First-principles data

B4P3As (space group I-42m, #121), uniaxially strained by -3% along [001] by DFT-PBEsol → mean transverse strain ε_trans 0.645 %
Hg3Ga2O6 (space group R-3c, #167), using the Sr3Ga2O6 cell parameters by DFT (r2SCAN) → hole effective mass (harmonic mean over directions) 2.172 m_e
NaAg2AlF6 (space group Fm-3m, #225) by PET-MAD-S 1.6 (machine-learned potential) (remark: without LO-TO splitting) → ω_max(Γ) 620 cm⁻¹
LiMgLa2Ru2Si4 (space group C222, #21), (001)-plane biaxial strain: +3% by DFT (r2SCAN) → DOS within ~0.2 eV of EF 0.732 states/eV per atom, energy difference ΔE with respect to the unstrained lattice 17.41 meV/atom, average in-plane stress (σxx + σyy)/2 (tensile > 0) 4.759 GPa
C2F3N (space group Cmc21, #36), under 3 GPa pressure by rVV10 (remark: doubtful) → hole effective mass (harmonic mean over directions) 5.524 m_e
Ba4PdCuZn2 (space group P-6m2, #187) by rVV10+SOC → DOS within ~0.2 eV of EF 0.905 states/eV per atom
KTlO (space group C2/m, #12), uniaxially strained by -3.6% along [010] by hybrid DFT (HSE06) → conduction-band effective mass 0.39 m_e
In4GaP4Bi (space group R3m, #160) by SevenNet-0 (machine-learned potential) → polycrystalline shear modulus in the Voigt-Reuss-Hill approximation 21.52 GPa, E_VRH 56.40 GPa, elastic constant C11 85.87 GPa, elastic constant C12 35.17 GPa, elastic constant C13 31.07 GPa, elastic constant C33 79.97 GPa
Ca4Ti3O10 (space group I4/mmm, #139) by DFT (r2SCAN) → hole effective mass (harmonic mean over directions) 1.296 m_e
anti-ThCr2Si2-type Dy2BiO2, under 10 GPa pressure by hybrid DFT (HSE06) → highest spin magnetic moment among all atomic sites 4.927 μ_B
LaBiAl2O6 (space group P-3m1, #164) by evGW0@r²SCAN → theoretical electronic band gap 3.5 eV
Au2CdSnS4 (space group I-42m, #121) by TPSS (remark: doubtful: it includes the strain energy of another functional's geometry) → E_form -0.1 eV/atom
Mg3BN3 (space group P4/mmm, #123), uniaxially strained by +1.5% along [001] by rSCAN → theoretical direct gap Eg,dir 1.128 eV
FeCo2Rh (space group C2/m, #12) by v2-sregTM → DOS within ~0.2 eV of EF 0.856 states/eV per atom, Fermi-surface average of vF 3.309 10⁵ m/s, spin polarization near the Fermi level -44.62 %, highest spin magnetic moment among all atomic sites 2.674 μ_B
MgAg2SnS4 (space group P-42m, #111) by DFT (r2SCAN) → cell volume per atom 24 Å3/atom
Ni3AgCu4In4 (space group P3m1, #156) by PET-OMat-S (machine-learned potential) → lowest q = 0 optical phonon frequency ν_opt (minus sign if imaginary) 26.98 cm⁻¹
Cd4ZnO5 (space group R3m, #160) by MACE-MPA-0 (machine-learned potential) → E_form -1.2 eV/atom
chalcopyrite CuGaTe2 (space group I-42d, #122), uniaxially strained by -0.5% along [110] by PET-OMat-S (machine-learned potential) → energy difference ΔE with respect to the unstrained lattice 0.126 meV/atom, uniaxial tensile stress (negative in compression) -0.315 GPa
Sc2CoAl (space group P4/mmm), on the lattice of Sc2CoIn by MGGAC → magnetic moment 0.2 μB/atom
UPd2Si2 (space group I4/mmm, #139) by HSE12 → magnetic moment 0.0 μB/atom
SrB2O3F2 (space group P31m, #157) by DFT (LDA) → conduction-band effective mass 0.50 m_e
Ta3ReS6Se2 (space group Imm2, #44), (010)-plane biaxial strain: -1.5% by r²SCAN+D3(BJ) → longest Ta–X distance (X = first-shell neighbor) 2.563 Å, out-of-plane strain normal to (010) 0.789 %
FeCoNi2 (space group Pmm2, #25) by vdW-DF-C09 → magnetic moment 1.4 μB/atom
C8H10ClN3O (space group P-1, #2), under 0.5 GPa pressure by BEEF-vdW → theoretical direct gap Eg,dir 2.774 eV